Calculated properties

Compound; System; Theory; Remark; Result
Al on Ga's site near the interface of pseudomorphic Al0.25Ga0.75N on GaN(0001); 1.0 Å into the GaN from interface 1, the Ga face, (0001), of GaN against Al0.25Ga0.75N, at a site bonded to 4 N; r²SCAN; "one site in one model; shallow levels aren't counted"; stable charge from the valence band maximum to the conduction band minimum of GaN 0.00 e
α-cristobalite SiO₂(101) surface with 4.9 single silanol groups per nm²; "band of the Hf-N stretch of NH2 bonded to Hf (mixed with the rock of NH2 bonded to Hf; one mode per cell) at the reacting site after the step O-HfI3* + NH3 → O-HfI2(NH2)* + HI (earlier: HfI4 binds at O-H and loses I as HI), 1.6 nm² cell"; rev-vdW-DF2; "such values missed their lab check in r2SCAN+rVV10; the product may have lower forms"; harmonic frequency ω 581 cm-1
In-Ga-O in the amorphous phase (In:Ga at. ratio 1:5); "O atom (bonded to 3 Ga; 2.83 Å from the defect) at interstitial H (charge -1; as H on metal; nearest metals Ga at 1.5 Å, Ga at 3.0 Å, Ga at 3.0 Å, Ga at 3.2 Å and Ga at 3.3 Å)"; HSE06 on r2SCAN geometries; "such values missed their lab check; a learned potential made the glass; usually not the lowest form at this charge"; ¹⁷O QCC (C_Q) 3.52 MHz
gaseous ZrF4(PH3); name: tetrafluoro(phosphine)zirconium; G0W0@ωB97X-D3(BJ)//ωB97X-D3(BJ); not checked against measurements; "electron binding energy of occupied level 1, numbered downward from the highest with degenerate levels taken together 11.8 eV; electron binding energy of occupied level 2, numbered downward from the highest with degenerate levels taken together 14.5 eV; electron binding energy of occupied level 3, numbered downward from the highest with degenerate levels taken together 14.7 eV; electron binding energy of occupied level 4, numbered downward from the highest with degenerate levels taken together 15.1 eV; electron binding energy of occupied level 5, numbered downward from the highest with degenerate levels taken together 15.3 eV; electron binding energy of occupied level 6, numbered downward from the highest with degenerate levels taken together 15.6 eV"